DFT results

compound & symmetry & case & method & remark & result \\
\hline
GeSc2Te4 & - & free-standing 2D crystal, +2.4% uniaxial strain along the shortest lattice vector, other dimensions fixed & HSE06 & - & calculated minimum direct band gap 1.614 eV \\
NiSe & Fm-3m & +1% biaxial strain in the (001) plane & PBEsol & - & density of states N(E) averaged over approximately E_F ± 0.2 eV 0.738 states/eV per atom; Fermi-surface average of v_F 6.964 10⁵ m/s; strain energy per atom 2.432 meV/atom; average in-plane normal stress (+ tensile, − compressive) 2.728 GPa \\
ZrN & P63/mmc & - & PBE & doubtful & Fermi-surface average of v_F 4.586 10⁵ m/s \\
TiNiSi2 & P4/mmm & (010) in-plane biaxial strain of +1.5%, no out-of-plane cell relaxation & PBE & - & density of states N(E) averaged over approximately E_F ± 0.2 eV 0.501 states/eV per atom; Fermi-surface average of v_F 4.142 10⁵ m/s \\
ordered AlAs0.75Sb0.25 & R3m & biaxially strained by +2% in the (0001) plane & GFN1-xTB (tight binding) & without LO-TO splitting & highest phonon wavenumber at q = 0 (without LO–TO splitting) 392 cm-1 \\
Sr2HfPbO6 & I4/m & - & PBEsol & - & theoretical density 7.780 g/cm3; mean nearest-neighbour distance 2.172 angstrom; a-axis length 5.779 angstrom; length of lattice vector c 8.398 angstrom; mean Pb-site bond distance (CN = 6) 2.155 angstrom \\
WRu & P-6m2 & - & SevenNet-0 (machine-learned potential) & - & ΔE_f -0.01 eV atom⁻¹ \\
GaSb & P6/mmm & - & r²SCAN & - & density of states N(E) averaged over approximately E_F ± 0.2 eV 0.438 states/eV per atom; Fermi-surface average of v_F 11.93 10⁵ m/s \\
ScInSe2Te & - & free-standing 2D crystal & MS2 & doubtful & electron affinity χ 4.64 eV \\
monoclinic soda ash & - & +2% strain applied along the [001] axis & mBJ & - & calculated energy band gap 7.44 eV \\
CoNi4Cu5 & P-6m2 & - & EAM (force field) & without LO-TO splitting & highest phonon wavenumber at q = 0 (without LO–TO splitting) 286 cm-1 \\
Sc2AlN3 & P-3m1 & - & PBE & - & theoretical density 4.183 g/cm3; mean nearest-neighbour distance 2.174 angstrom; a-axis length 3.105 angstrom; length of lattice vector c 7.553 angstrom; mean Al-site bond distance (CN = 6) 2.121 angstrom \\
Sb2SeTe2 & - & sheet, -0.5% biaxial strain in its plane & PBEsol & - & ionization potential (IP) 4.87 eV \\
Pt4SeS7 & - & sheet, +0.5% biaxial strain in its plane & PBE & - & conduction-band effective mass 0.76 m₀ \\
ordered Ge0.75Si0.25O2 & P2 & biaxially strained by +0.5% in the (001) plane & PBE & - & average volume per atom 9.2 Å3/atom \\
CsRbHfI6 & F-43m & - & LDA & - & calculated energy band gap 1.95 eV \\